{"compound": "Hf2Fe2Ir2ZnAl", "space_group": "P-4m2", "system": "193Ir Mössbauer spectrum", "method": "r2SCAN meta-GGA", "isomer shift against Ir metal (Ir) [mm/s]": 1.02}
{"compound": "NH4NO3-II", "method": "r2SCAN+rVV10", "mean Bader basin volume (N) [Å³]": 9.8, "mean Bader basin volume (H) [Å³]": 2.5, "mean Bader basin volume (O) [Å³]": 14.5}
{"compound": "SrRhPdGe2", "space_group": "#119", "method": "r2SCAN meta-GGA", "field gradient Vzz (Pd) [×10²¹ V/m²]": 3.19, "field gradient's asymmetry (Pd)": 0.00, "quadrupole coupling size (Pd) [MHz]": 50.8, "highest NQR line (Pd) [MHz]": 15.2, "field gradient Vzz (Ge) [×10²¹ V/m²]": 5.98, "field gradient's asymmetry (Ge)": 0.79}
{"compound": "TbNiSb2", "space_group": "P4/nmm", "method": "r2SCAN meta-GGA", "plasma frequency [eV]": 4.06, "rms Fermi velocity [×10⁵ m/s]": 5.08, "resistivity times mean free path [×10⁻¹⁶ Ω m²]": 17.0, "lowest plasma frequency [eV]": 2.54, "highest plasma frequency [eV]": 4.63, "resistivity times mean free path along best axis [×10⁻¹⁶ Ω m²]": 13.4}
{"compound": "Zr2GaSb", "space_group": "#11", "method": "r2SCAN meta-GGA", "states at the Fermi level per eV per atom of its element (Zr 4d)": 0.56, "states at the Fermi level per eV per atom of its element (Ga 4s)": 0.010, "states at the Fermi level per eV per atom of its element (Ga 4p)": 0.099, "states at the Fermi level per eV per atom of its element (Sb 5s)": 0.008, "states at the Fermi level per eV per atom of its element (Sb 5p)": 0.085}
{"compound": "TlAg2NiF8", "space_group": "#10", "method": "r2SCAN+U", "nearest neighbours (Ni–F) [Å]": 1.96, "nearest neighbours (Tl–F) [Å]": 2.19, "nearest neighbours (Ag–F) [Å]": 2.22}
{"compound": "KTlSiTe2S", "space_group": "C2/m", "method": "r2SCAN+rVV10", "hole mass (along b) [m_e]": 0.19, "hole mass (at 7° from a) [m_e]": 3.6, "hole mass (at 7° from the normal to the ab plane) [m_e]": 16}
{"compound": "C2H8Cl2CuN4", "space_group": "#15", "method": "r2SCAN+rVV10", "mean Bader charge (Cu) [e]": 1.03, "mean Bader charge (C) [e]": 0.27, "mean Bader charge (N) [e]": -0.42, "mean Bader charge (H) [e]": 0.18, "mean Bader charge (Cl) [e]": -0.65}
{"compound": "Tm2Ni21B6", "space_group": "#225", "method": "r2SCAN meta-GGA", "plasma frequency [eV]": 2.77, "rms Fermi velocity [×10⁵ m/s]": 2.54, "resistivity times mean free path [×10⁻¹⁶ Ω m²]": 19.5, "spin polarisation of current [%]": 27}
{"compound": "K4BiNp3S8", "space_group": "R-3m", "method": "r2SCAN+rVV10", "electron density of states mass [m_e]": 0.78, "effective density of conduction states at 300 K [per cm³]": 1.7e+19, "distance to the next conduction band of its spin [eV]": 0.00, "distance to the conduction bottom of the other spin [eV]": 0.25, "hole mass [m_e]": 1.7, "hole density of states mass [m_e]": 2.6}
{"compound": "Sr3Pt8Ge", "space_group": "#160", "method": "r2SCAN meta-GGA", "states at the Fermi level per eV per atom of its element (Sr 4d)": 0.27, "states at the Fermi level per eV per atom of its element (Pt 5d)": 0.47, "states at the Fermi level per eV per atom of its element (Ge 4s)": 0.024, "states at the Fermi level per eV per atom of its element (Ge 4p)": 0.88}
{"compound": "BaPd3In", "space_group": "#74", "method": "r2SCAN meta-GGA", "mean Bader basin volume (Ba) [Å³]": 27.6, "mean Bader basin volume (Pd) [Å³]": 23.2, "mean Bader basin volume (In) [Å³]": 21.7}
{"compound": "Ca5VN5", "space_group": "#57", "method": "r2SCAN meta-GGA", "distance to the next valence band [eV]": 0.00}
{"compound": "Nd2MgCu2", "space_group": "#127", "method": "r2SCAN meta-GGA", "states at the Fermi level [per eV per atom]": 0.88}
{"compound": "Rh2PdAl3", "space_group": "#123", "method": "r2SCAN meta-GGA", "interband ε2 (3 eV)": 7.6, "interband ε2 (5 eV)": 5.4}
{"compound": "Li5SbO4", "space_group": "#11", "method": "r2SCAN meta-GGA", "mean Bader charge (Li) [e]": 0.89, "mean Bader charge (Sb) [e]": 1.69, "mean Bader charge (O) [e]": -1.53}